DFT results

| crystal | functional | electron barrier from the lower sheet into the upper [eV] |
|---|---|---|
| LaOBr/SbI3 vdW heterojunction | r2SCAN+rVV10 with HSE06 band edges | 1.67 |